Calculated properties

crystal & symmetry & system & functional & remark & result \\
\hline
O$_{3}$Sc$_{2}$ & R-3c & - & DFT-r2SCAN & - & electron Frohlich coupling 3.32; electron polaron binding 300 meV; mean longitudinal polar phonon 86 meV \\
F$_{6}$LiNaSi & P312 & T = 300 K & DFT-r2SCAN & - & frequency below which heat is carried (50%) 68 cm-1; frequency below which heat is carried (90%) 148 cm-1 \\
AuCoS$_{2}$ & R-3m & conduction electrons & r2SCAN + SOC & The undoped crystal's own electrons and holes change the coefficient by 10 μV/K or more up to 10¹⁹ per cm³ at 600 K and up to 10²⁰ at 900 K, and the second set's often at heavier doping and lower temperature too. Those values hang on the gap, and on giving electrons and holes the same relaxation time. r2SCAN usually makes a gap too narrow. HSE06 gives these bands a gap of 1.19 eV & highest power factor over relaxation time (300 K) 21 ×10¹⁰ W/(m K² s); highest power factor over relaxation time (600 K) 71 ×10¹⁰ W/(m K² s); highest power factor over relaxation time (900 K) 130 ×10¹⁰ W/(m K² s) \\
C$_{14}$H$_{16}$N$_{2}$O$_{8}$Zn & P-1 & p-type carriers & r2SCAN + SOC & - & Seebeck coefficient at 900 K (doping 1e+18 per cm³) 744 μV/K; Seebeck coefficient at 900 K (doping 1e+19 per cm³) 545 μV/K; Seebeck coefficient at 900 K (doping 1e+20 per cm³) 346 μV/K; Seebeck coefficient at 900 K (doping 1e+21 per cm³) 143 μV/K \\
half-Heusler RhSbZr & - & - & DFT-r2SCAN & - & powder d 27.6 pm/V; largest d with pump and harmonic polarised alike 37.7 pm/V; refractive index 3.883; Miller ratio 0.010 pm/V \\
SrZnVF6 & P312 & at 300 K & r2SCAN+U & - & lattice thermal conductivity 3.3 W/(m K); isotopically pure lattice thermal conductivity 3.3 W/(m K); lattice thermal conductivity in 100 nm grains 2.5 W/(m K); lattice thermal diffusivity 1.3 mm²/s; isochoric heat capacity 2.49 MJ/(m³ K); heat capacity weighted anharmonic linewidth percent of frequency 3.2 \\
Mo$_{2}$SSe$_{3}$ & P3m1 & - & r2SCAN+rVV10 & - & rms displacement along one axis at 298 K (Mo) 0.067 Å; rms displacement along one axis at 298 K (Se) 0.075 Å; rms displacement along one axis at 298 K (S) 0.077 Å \\
B$_{3}$N$_{6}$NaSr$_{4}$ & Im-3m & - & DFT-r2SCAN & - & highest polar longitudinal frequency 1746 cm-1 \\
cubic double perovskite Sr2MgTeO6 & Fm-3m & electrons & HSE06 + SOC & - & highest power factor over relaxation time (300 K) 2.5 ×10¹⁰ W/(m K² s); highest power factor over relaxation time (600 K) 7.0 ×10¹⁰ W/(m K² s); highest power factor over relaxation time (900 K) 13 ×10¹⁰ W/(m K² s) \\
O$_{7}$Se$_{2}$VZn & P2$_{1}$/c & - & r2SCAN+U and HSE06 & - & highest polar longitudinal frequency 1016 cm-1 \\
In2Se3 & Cc & at 600 K & r2SCAN+rVV10 & - & median free path (heat carriers) 24 nm; median speed (heat carriers) 1.6 km/s; median lifetime (heat carriers) 13 ps \\
FFeO$_{4}$Se & C2/c & - & r2SCAN+U & - & net moment 0.00 μB/atom \\